DFT results

Calculations on an F atom (in F4P; bonded to P; F-P 1.60 Å; one of 2 alike) of reacted PF5 (split into F4HOP (with OH from the slab, with no bond to the surface) and F (on Si)) on α-cristobalite SiO2(101) slab with single (Q3) silanols at a coverage of 4.9 nm⁻² (coverage 0.61 per nm²) with r2SCAN ΔSCF on r2SCAN+rVV10 geometries (remark: not checked against measurements; other products may be lower) yield a F 1s chemical shift referenced to gas-phase PF5, mean of 5 F bonded to P of -2.22 eV, an initial-state F 1s core-level shift vs. F bonded to P in gas-phase PF5, averaged over 5 such atoms of -1.48 eV and a ΔE_FS(F 1s) relative to the mean over 5 F atoms bonded to P in gaseous PF5 of -0.74 eV.